[PBE] Ge2Si in No. 63: compression modulus = 70 GPa
[PBEsol] Sb2RuAlO6 in C2/m, at 6 GPa: total magnetic moment per atom = 0.06 μB/atom
[PBEsol] Ag2YTe2F in No. 65, keeping the Na2YTe2F lattice: mean nearest-neighbour distance = 2.706 Å, ⟨d_NN⟩ (Ag site, 8-fold coordination) = 3.224 Å
[PBE+D3(BJ)] W3MoS8 in Imm2: volume = 17.4 Å^3/atom